DFT results

According to DFT-HSE06, O-site N near the a-SiO2/a-InGaZnO4 interface (3.0 Å into the amorphous InGaZnO4 from interface 1) (remark: one site in one model; one charge is only metastable; the glass itself may hold the carrier; includes a wider rearrangement of the stack; an unsure charge correction; this method missed its lab check) has an Et − Ev (+5/+4), a-InGaZnO4 of 3.23 eV.
At the DFT-HSE06 level, N replacing O, plus added F, near the interface of an amorphous Al2O3 layer on amorphous InGaZnO4 (6.5 Å into the amorphous InGaZnO4 from interface 1) (remark: one site in one model; the glass itself may hold the carrier; includes a wider rearrangement of the stack; its depth differs with its charge; this method missed its lab check) shows an Et − Ev (+2/-2), a-InGaZnO4 of 2.41 eV and an Et − Ev (+1/-2), a-InGaZnO4 of 2.41 eV.
According to HISS, W replacing Ga, plus added H, near the interface of an amorphous HfO2 layer on amorphous InGaZnO4 (1.4 Å into the amorphous InGaZnO4 from interface 1) (remark: one site in one model; one charge is only metastable; the glass itself may hold the carrier; includes a wider rearrangement of the stack; not checked against measurements) has an Et − Ev (+2/+1), a-InGaZnO4 of 4.35 eV and an Et − Ev (+2/0), a-InGaZnO4 of 4.21 eV.